{"formula": "hexagonal trinickel nitride", "xc": "r2SCAN meta-GGA", "volume [Å³/atom]": 9.6}